Calculated properties

compound, symmetry, case, theory, remark, result, experimental value
(010) In3Sn surface, No. 8, thickness t = 5.5 Å, DFT-PBEsol, -, D(E) averaged from about 0.2 eV below to about 0.2 eV above EF 0.711 states/eV per atom, -
Sb2S3, P-3m1, "sheet, 2 layers", PBE+D3(BJ), -, cleavage energy Ecl 0.32 J m⁻², -
(100) BCT-ZnO surface, -, thickness t = 8.4 Å, HSE06@PBE, -, ionization potential (IP) 7.18 eV, ZnO (P63mc): ionisation energy 7.82 eV (photoemission threshold)
Fe2CoMn2, No. 107, "copper-on-manganese substitution (8-fold site), substituted fraction x = 1/10", DFT-PBEsol, -, ΔE_sub 0.35 eV, -
ordered Ge0.4Si0.6, No. 160, "neutral antisite silicon on the germanium sublattice (next to 4 Ge), 40-site supercell, μ_Si at the Si-rich limit", SevenNet-l3i5 (machine-learned potential), -, energy of formation 0.00 eV, -
Mo4S5Te3, P3m1, "neutral Te vacancy (site 1 of 3), 36-atom cell, from the pure elements", PBE+D3(BJ), -, energy of formation 1.95 eV, -
Na6SbBi, P-6m2, -, HSE06+D3(BJ), -, calculated lowest direct bandgap 0.474 eV, -
(11-20) GaBP2 surface, No. 156, thickness t = 7.0 Å, SCAN, -, calculated band gap Eg 1.16 eV, -
HfZrS2Se2, No. 12, "ultrathin sheet, 1L", PBE+D3(BJ), -, average nearest-neighbour interatomic distance 2.595 angstrom; separation of the outermost nuclei along the surface normal 3.264 angstrom; length of lattice vector a 3.684 angstrom; unit-cell parameter b 6.373 angstrom, -
(11-20) ordered Ga0.5Al0.5Sb surface, No. 160, thickness t = 4.4 Å, PBE0@PBE, -, ionization potential (IP) 5.65 eV, -
PbSi11, No. 156, "boron-on-silicon substitution (site 5 of 11), substituted fraction x = 1/44", DFT-PBEsol, -, ΔE_sub 0.52 eV, -
Al3As2P, No. 119, -, DFT-PBEsol, -, average volume per atom 22.1 Å³/atom, -
ordered WS1.75Te0.25, No. 8, "ultrathin sheet, 1L", PBE+D3(BJ), -, calculated lowest direct bandgap 1.727 eV, -
CdAlGaS4, P2, "Bi substituting for Cd (site 2 of 2), 1 in 4", PW91, doubtful: it includes the strain energy of another functional's geometry, ΔE_sub 2.38 eV, -
Hf2Nb4B2C3, No. 5, -, PET-OMat-S (machine-learned potential), -, "isotropic shear modulus μ (Hill approximation) 142.4 GPa; modulus of elasticity (Hill average) 346.0 GPa; frequency of the highest optical mode at Γ in the computed cell 669.8 cm^-1; E_mix (ref. Hf2Nb4C5 and Hf2Nb4B5, both C2) -24.62 meV atom⁻¹", -
Al3AsPSb, No. 20, -, PET-OMat-S (machine-learned potential), -, average volume per atom 24.6 Å³/atom, -